Simulation summary

InGaAl2O6 (Cm) was studied in LDA (remark: doubtful: the cell and its end members may not have kept one structure), where its ΔH_mix relative to GaAlO3 (Cm) and InAlO3 (Cm) equals -20.91 meV atom⁻¹.